Simulation summary

r2SCAN meta-GGA predicts that orthorhombic BaCaAuN [Cmcm, #63] has a valence-band separation Ev1 − Ev2 of 0.27 eV. r²SCAN+rVV10 gives triclinic CH8N4O4S [P-1, #2] a valence-band separation Ev1 − Ev2 of 0.01 eV.